| Compound | Space group | System | Method | Result |
|---|---|---|---|---|
| La2Ag3In | Cm, monoclinic | - | PBEsol | density of states within about 0.2 eV of the Fermi level 0.716 states/eV per atom; shear modulus (Hill average) 18.28 GPa; Young's modulus (Hill average) 50.13 GPa; Drude plasma energy (mean over directions) 2.883 eV; resistivity times mean free path, ρλ (mean over directions) 22.73 10⁻¹⁶ Ω m²; Poisson's ratio (Hill average) 0.371 |
| LaAu2Zn2 | I4/mmm, tetragonal | +1% uniaxial strain parallel to [001] | HSE06 | density of states within about 0.2 eV of the Fermi level 0.487 states/eV per atom |